| Crystal | Case | Method | Remark | Result |
|---|---|---|---|---|
| amorphous indium zinc oxide with an atomic In:Zn ratio of 5:1 | In atom (bonded to 5 O at 2.09 to 2.18 Å), defect-free, quenched sample 3 | r2SCAN with semicore states | such values missed their lab check, which had only other elements; a learned potential made the glass | QCC C_Q for In-115 237 MHz |
| amorphous In-Zn oxide (In:Zn = 2:1) | In atom (bonded to 6 O; 2.88 Å from the defect) at interstitial H (charge +1; as a hydroxyl; nearest metals Zn at 2.4 Å, In at 2.6 Å, Zn at 2.8 Å, In at 2.9 Å and In at 2.9 Å) | HSE06 on r2SCAN geometries | such values missed their lab check, which had only other elements; a learned potential made the glass | QCC C_Q for In-115 332 MHz |
| amorphous In-Ga oxide (In:Ga = 2:1) | In atom (bonded to 6 O at 2.06 to 2.26 Å), defect-free, quenched sample 3 | r2SCAN with semicore states | such values missed their lab check, which had only other elements; a learned potential made the glass | QCC C_Q for In-115 -199 MHz |
| In-Ga-Zn oxide (amorphous, 5:1:6 metal atomic ratio) | In atom (bonded to 6 O at 2.07 to 2.31 Å), defect-free, quenched sample 6 | r2SCAN with semicore states | such values missed their lab check, which had only other elements; a learned potential made the glass | QCC C_Q for In-115 -208 MHz |
| In-Ga-Zn oxide (amorphous, 10:1:1 metal atomic ratio) | In atom (bonded to 5 O; 2.78 Å from the defect) at an O vacancy holding two H (charge +2; as one H on metal and a hydroxyl; the missing O was bonded to 3 In and 1 Ga; nearest metals Ga at 1.8 Å, In at 2.2 Å, In at 2.5 Å, In at 2.8 Å and In at 3.6 Å) | HSE06 on r2SCAN geometries | such values missed their lab check, which had only other elements; a learned potential made the glass; includes a lasting rearrangement of the glass; the sign means little, as η is near 1 | QCC C_Q for In-115 141 MHz |
| amorphous form of In2O3 | In atom (bonded to 6 O; 3.95 Å from the defect) at an O vacancy (charge +2; the missing O was bonded to 3 In; nearest metals In at 2.1 Å, In at 2.2 Å, In at 2.5 Å, In at 3.4 Å and In at 3.8 Å) | LAK on r2SCAN geometries | such values missed their lab check, which had only other elements; a learned potential made the glass | QCC C_Q for In-115 160 MHz |
| amorphous In-Ga oxide (In:Ga = 3:1) | In atom (with a share of the trapped electrons; neighbours O at 2.06, 2.13, 2.23 and 2.27 Å; nearest metal In at 2.71 Å; 2.03 Å from the defect) at an O vacancy with one H 3.7 Å away (charge -1; as H on metal; the missing O was bonded to 2 In and 1 Ga; the metals nearest to the vacant site are In at 2.0 Å, In at 2.0 Å, In at 3.4 Å, In at 3.4 Å and In at 3.5 Å) | DFT-r2SCAN | such values missed their lab check, which had only other elements; a learned potential made the glass; metals trap two of the electrons, and in HSE06 such forms are almost never as stable as charge +1 | QCC C_Q for In-115 324 MHz; quadrupole asymmetry parameter η 0.83 |
| In-Ga-Zn oxide (amorphous, 3:2:1 metal atomic ratio) | In atom (bonded to 5 O and 1 H; to 6 O without the defect; 2.36 Å from the defect) at an O vacancy holding one H (charge +1; as H on metal; the missing O was bonded to 3 In; nearest metals In at 2.0 Å, In at 2.5 Å, In at 3.2 Å, In at 3.3 Å and Ga at 3.5 Å) | LAK on r2SCAN geometries | such values missed their lab check, which had only other elements; a learned potential made the glass | QCC C_Q for In-115 222 MHz |
| amorphous In-Ga-Zn oxide (In:Ga:Zn = 3:1:1) | In atom (bonded to 4 O; to 5 O without the defect; 2.50 Å from the defect) at an O vacancy holding one H (charge +1; as H on metal; the missing O was bonded to 2 In and 2 Zn; nearest metals Zn at 1.9 Å, Zn at 1.9 Å, In at 2.1 Å, In at 2.5 Å and Zn at 3.7 Å) | HSE06 on r2SCAN geometries | such values missed their lab check, which had only other elements; a learned potential made the glass | QCC C_Q for In-115 302 MHz |
| amorphous indium gallium oxide with an atomic In:Ga ratio of 1:2 | In atom (bonded to 5 O; to 6 O without the defect; 3.50 Å from the defect) at an O vacancy (charge +2; the missing O was bonded to 1 In and 2 Ga; nearest metals Ga at 2.1 Å, Ga at 2.4 Å, Ga at 2.8 Å, In at 3.2 Å and Ga at 3.4 Å) | DFT-r2SCAN | such values missed their lab check, which had only other elements; a learned potential made the glass; includes a lasting rearrangement of the glass | QCC C_Q for In-115 137 MHz; quadrupole asymmetry parameter η 0.21 |